DFT results

intermetallic Ru2Rh3Pt4 (C2/m, monoclinic), (100) facet, 5.5 Å thin film
functional: optB88-vdW
remark: doubtful: it includes the strain energy of another functional's geometry
surface energy: 2.90 J/m^2

VB2F8 (C2/m), O substituting for F (site 3 of 3), 6.25% O
functional: HSE12s
theoretical energy gap between occupied and unoccupied states: 3.414 eV
M_tot per cell: 5 μB
max. atomic spin moment m_s: 2.471 μB